{"compound": "4H-SiC", "space_group": "P63mc", "system": "Cl on C's site next to Si on C's site, 4H polytype, charge +1, on the C site with 4 Si at 1.88 to 1.90 Å and the C site with 4 Si at 1.89 Å", "method": "r2SCAN meta-GGA", "remark": "such values missed their lab check", "initial-state C 1s binding-energy shift from the perfect crystal (mean over 2 atoms 3.5 Å from the defect's centre) [eV]": 0.80, "initial-state C 1s binding-energy shift from the perfect crystal (one atom 3.9 Å from the defect's centre) [eV]": 0.33, "initial-state C 1s binding-energy shift from the perfect crystal (mean over 2 atoms 4.1 Å from the defect's centre, the lower in value of 2 sorts there) [eV]": 0.28, "initial-state C 1s binding-energy shift from the perfect crystal (mean over 2 atoms 4.1 Å from the defect's centre, the higher in value of 2 sorts there) [eV]": 0.78, "initial-state C 1s binding-energy shift from the perfect crystal (mean over 2 atoms 4.5 Å from the defect's centre) [eV]": 0.69}